Formula & Space group & Case & Method & Remark & Result \\
\hline
Ba$_2$Cu$_2$SSe$_2$ & P-1, triclinic & - & PET-OMat-S+D3(BJ) (machine-learned potential) & - & average volume per atom 23.8 Å3/atom \\
ilmenite cadmium metastannate & R-3, rhombohedral & Be substituting for Sn, substituted fraction x = 1/8 & MACE-MPA-0 (machine-learned potential) & - & ΔE$_{sub}$ 2.17 eV \\
MoAl$_2$ & Cmcm, orthorhombic & - & r2SCAN & - & average volume per atom 15.0 Å3/atom \\
Nb$_7$Ir$_6$ & R-3m, rhombohedral & - & HSE06 & doubtful: it includes the strain energy of another functional's geometry & formation enthalpy -0.60 eV/atom \\